Simulation summary

vanadium(III) chloride (VCl3), 2D sheet / DFT-LDA / DOS within ~0.2 eV of E_F: 1.053 states/eV per atom / spin polarization P close to the Fermi level: 100 % / maximum local spin moment: 1.763 Bohr magnetons
PtIr3Ge2 (#187) / r²SCAN / DOS within ~0.2 eV of E_F: 0.384 states/eV per atom
CaIr5 (#191), on the lattice of CaCo5 / GGA-PBEsol / DOS within ~0.2 eV of E_F: 1.008 states/eV per atom
Hf4CrN4 (#87), on the lattice of Hf4TiN4 / BLYP / DOS within ~0.2 eV of E_F: 0.375 states/eV per atom / spin polarization P close to the Fermi level: -16.73 % / maximum local spin moment: 1.219 Bohr magnetons
Ag4Cd4Bi (#139) / GGA-PBEsol / DOS within ~0.2 eV of E_F: 0.277 states/eV per atom
CrNbZn4 (#216) / vdW-DF / DOS within ~0.2 eV of E_F: 0.379 states/eV per atom / spin polarization P close to the Fermi level: -83.32 % / maximum local spin moment: 2.495 Bohr magnetons
TiMoSi2C4 (#156) / DFT-LDA / DOS within ~0.2 eV of E_F: 0.272 states/eV per atom
TiNiAgAl (#216) / HSE12 / DOS within ~0.2 eV of E_F: 0.319 states/eV per atom / average v_F: 3.777 10⁵ m/s